Computed values

Compound, Space group, Theory, E_form [eV per atom]
Co1 K4 Mo4 O15, "P-1, triclinic", r²SCAN+U, -2.07
Ga1 Nb1 Ti2, "Cmcm, orthorhombic", r²SCAN, -0.36
Au6 In1 Sb1, "P4/mmm, tetragonal", r²SCAN, 0.00
C10H13N3O3, P-1, r²SCAN+rVV10, -0.21
Cs4 O5 Ru1, "C2, monoclinic", r²SCAN, -1.45
Au2 In1 La3 Mg3, "P-62m, hexagonal", r²SCAN, -0.61
Pd3 Pt4 Sn1, "Pmma, orthorhombic", r²SCAN, -0.22
Cs4 O10 Pu3, "Amm2, orthorhombic", r²SCAN, -2.58